Calculated properties

HSE06+D3(BJ) predicts that Al2P2SSe5 [Cm] has an atomic volume of 23.7 Å^3/atom.
MS-PBEl gives Al3PtTi2 [P3m1] an atomic volume of 16.4 Å^3/atom.